DFT results

1. 2H-MoTe<sub>2</sub> (No. 194), interstitial Cr atom: HSE06 shortest Cr–Te separation, defect charge +2 2.73 Å, shortest Cr–Mo separation, defect charge 0 2.40 Å, shortest Cr–Mo separation, defect charge -1 2.40 Å